First-principles data

PBE run on FeTeSe (space group Pmn2_1, orthorhombic), (100) facet, thickness t = 9.4 Å (remark: doubtful) finished: mean nearest-neighbour distance = 2.361 Å, film thickness (nucleus to nucleus) = 7.754 Å, minimum interatomic distance = 2.248 Å
LDA run on MoSTe (space group R3m) finished: volume = 20.0 Å3/atom
PBEsol run on molybdenum monophosphide, (10-10) thin film, film thickness ~14 Å finished: theoretical energy gap = 0.00 eV
PBE0@PBE run on beta-gallium(III) nitride, (110) facet, thickness t = 9.5 Å finished: theoretical energy gap = 3.44 eV; vs expt.: bulk GaN (zincblende, F-43m): band gap 3.3 eV (extrapolated to 0 K)
PW91 run on cubic mercuric telluride (space group F-43m, cubic), (110) facet, thickness t = 4.6 Å finished: conduction band minimum below the vacuum level = 3.56 eV; vs expt.: HgTe (F-43m): electron affinity 5.5 eV
PBEsol run on WMoSi4 (space group C2/m, monoclinic), (100) facet, thickness t = 3.9 Å finished: work function Φ = 4.46 eV
SCAN run on LiCuHgI4 (space group P222, orthorhombic) (remark: doubtful: it includes the strain energy of another functional's geometry) finished: formation energy from the elements = -0.72 eV atom⁻¹
LDA run on GeSi2N4 (space group P2_1/m, monoclinic), (010) facet, thickness t = 7.5 Å finished: conduction band minimum below the vacuum level = 5.21 eV
PBEsol+D3(BJ) run on LaIn3 (space group Pm-3m, cubic) finished: DOS within ~0.2 eV of E_F = 0.566 states/eV per atom, ⟨v_F⟩ = 4.616 10⁵ m/s
LDA run on zinc-blende CdS (space group F-43m), (110) surface, 6.2 Å film finished: conduction band minimum below the vacuum level = 4.47 eV; vs expt.: CdS (P63mc): electron affinity 4.5 eV (approximate value)
EAM (force field) run on Ta4CoNi (space group I422) finished: mixing energy relative to Ta2Co and Ta2Ni in the I4/mcm structure = 0.620 meV/atom
PBE+D3(BJ) run on InGaPAs (space group Cm, monoclinic) (remark: doubtful: it includes the strain energy of another functional's geometry) finished: formation energy from the elements = -0.24 eV atom⁻¹
HSE06 run on hafnium silicon selenide (space group P4/nmm, tetragonal), (100) facet, thickness t = 8.9 Å (remark: doubtful: the k-mesh, or the interpolation on it, may be too coarse) finished: work function Φ = 4.69 eV
PBEsol run on CsRbTl2Cl6 (space group F-43m, cubic) finished: electron effective mass = 0.25 m0
r2SCAN run on Nb2CAs MAX phase, neutral vacant As site, 32-atom simulation cell finished: mean radial displacement of the defect's first coordination shell (positive outward) = 0.027 Å, maximum displacement of a host atom from its unrelaxed position = 0.040 Å
PET-MAD-S 1.6 (machine-learned potential) run on InScN2 (space group Pmmn, orthorhombic) finished: G_Hill = 117.2 GPa, VRH Young's modulus = 292.2 GPa, maximum zone-centre phonon frequency ω_max of the modelled cell = 593.9 cm^-1, Poisson's ratio ν_H in the Hill approximation = 0.247, isotropic aggregate V_P = 7.304 km/s, transverse acoustic velocity v_T in polycrystalline form = 4.234 km/s
PBE run on calcium difluoride (space group Fm-3m, cubic) finished: formation energy from the elements = -3.93 eV atom⁻¹; vs expt.: formation enthalpy -1219.6 kJ/mol (fluorite, 298 K)
PBE+D3(BJ) run on CaCdBr4 (space group C2/m, monoclinic), two-dimensional crystal, 2 layers thick finished: cleavage energy E_cl = 0.20 J/m^2
PBE0@PBE run on Cd2ZnSeTe2 (space group Imm2, orthorhombic) finished: theoretical direct band gap = 2.176 eV
PBE run on PdTeSe (space group C2/m, monoclinic), (001) facet, thickness t = 17.3 Å finished: theoretical energy gap = 0.00 eV
r2SCAN+D3(BJ) run on W3MoS8 (space group P-6m2), Sc substituting for Mo, 1 in 4 (remark: doubtful: the moment doesn't fit the electron count, so bands are partly filled on this k-mesh) finished: total spin magnetic moment of the cell = 1.994 μB, largest on-site spin moment = 0.337 μB
rev-vdW-DF2 run on Si3C2Sn (space group P3m1, trigonal), (11-20) facet, thickness t = 3.5 Å finished: work function Φ = 4.47 eV
rev-vdW-DF2 run on chalcopyrite copper gallium selenide, (110) facet, thickness t = 8.0 Å finished: VBM depth below vacuum = 5.19 eV
PBE run on ZrO2, (100) film, about 10 Å thick, with S for the outermost O finished: theoretical energy gap = 1.42 eV
WC run on Si2CGe (space group P3m1, trigonal), (11-20) facet, thickness t = 8.5 Å (remark: doubtful) finished: DOS within ~0.2 eV of E_F = 0.161 states/eV per atom
B3LYP run on Al3PAs2 (space group I-4m2, tetragonal), neutral vacant P site, 30-atom simulation cell (remark: doubtful) finished: total spin magnetic moment of the cell = 0.500 μB, largest on-site spin moment = 0.023 μB
r2SCAN run on TaTe4 (space group P4/mcc), (110) surface, 18.4 Å film (remark: doubtful: it includes the strain energy of another functional's geometry) finished: surface energy = 0.19 J/m^2
LDA run on Na3ClI2 (space group P-3m1, trigonal), neutral vacant Cl site, 24-atom simulation cell (remark: doubtful: the moment doesn't fit the electron count, so bands are partly filled on this k-mesh) finished: theoretical widest DOS gap near the Fermi level E_F = 2.242 eV, theoretical energy gap between occupied and unoccupied states = 0.000 eV
r2SCAN run on Te (space group P3121), (0001) surface, 4.0 Å film finished: surface energy = 0.39 J/m^2
PET-OMat-S (machine-learned potential) run on BaCa2S3 (space group P-3m1, trigonal) finished: volume = 26.6 Å3/atom
PBE run on fcc zinc metal, (001) facet, thickness t = 5.8 Å (remark: doubtful: the k-mesh, or the interpolation on it, may be too coarse) finished: DOS within ~0.2 eV of E_F = 0.389 states/eV per atom
PBEsol run on disilicon dinitride oxide (space group Cmc2_1, orthorhombic), (010) facet, thickness t = 5.5 Å finished: theoretical direct band gap = 2.990 eV